Calculated properties

When LuNi7O12 (Im-3) is calculated with PBEsol+DMFT, the largest long-lived d-shell local moment in the paramagnetic state is 1.120 μ_B and the maximum equal-time d-shell moment is 1.436 μ_B.
When PbTi2SnO6 (Amm2) (-0.5% uniaxial strain along [100]) is calculated with DD-r²SCANH, the calculated direct gap Eg,dir is 2.915 eV.
When monoclinic Pt₂Se₆Sn (C2/m, #12) (-1% uniaxial strain along [010]) is calculated with rev-vdW-DF2, the electron band mass is 0.37 mₑ.
When FeCoIn (I4mm) is calculated with DFT-LDA, the C12 is 126.8 GPa, the C13 is 149.9 GPa, the C33 is 188.6 GPa, the C44 is 97.66 GPa, the maximum atom-resolved spin moment is 2.343 μ_B and the MCA energy (positive for easy-axis anisotropy) is -0.042 meV atom⁻¹.
We ran rSCAN on cubic RuSi₂ (Fm3̄m, #225) and found that its mean atomic volume is 15.0 A^3/atom.
When cubic InNi₂U (Fm3̄m, #225) is calculated with DFT-LDA, the mean atomic volume is 15.8 A^3/atom.
We ran PET-OMat-S (machine-learned potential) on hexagonal C₂CdZr₃ (P6₃/mmc, #194) and found that its compression modulus is 118 GPa.
When rhombohedral AgCl₆MnSnTl (R3, #146) (on the lattice of TlAgMnSnBr6) is calculated with MS2, the magnetization M is 0.50 μB/atom.
We ran r2SCAN meta-GGA on tetragonal Al₃FeNi₂ (P4/mmm, #123) and found that its heat of formation is -0.53 eV per atom.
We ran SevenNet-0 (machine-learned potential) on V3WTi2C6 (C2/m) and found that its heat of formation is -0.59 eV per atom.
When rhombohedral AgF₆Pt (R3̄, #148) (at 12 GPa) is calculated with DFT-LDA, the N(E) within ~0.2 eV of EF is 0.775 states/eV per atom.
When SrCaNI (P63mc) is calculated with BEEF-vdW, the minimum optical phonon frequency ω_min at the Γ point (imaginary modes negative) is 44.62 cm⁻¹.
We ran DFT (PBEsol) on rhombohedral As₃Ga₆InSb₄ (R3m, #160) and found that its mean atomic volume is 26.9 A^3/atom.
We ran PBEsol+DMFT on tetragonal Ag₂AlCuSe₄ (I4̄, #82) (+3.6% uniaxial strain along [001]) and found that its largest long-lived d-shell local moment in the paramagnetic state is 0.024 μ_B, its maximum equal-time d-shell moment is 0.401 μ_B and its quasiparticle mass enhancement is 1.004.
When tetragonal Ba₂HgIrN (P4/mmm, #123) is calculated with DFT (PBEsol), the N(E) within ~0.2 eV of EF is 0.483 states/eV per atom.
We ran DFT (PBEsol) on trigonal AlHf₂MgNi₄ (P3̄m1, #164) and found that its mean atomic volume is 14.4 A^3/atom.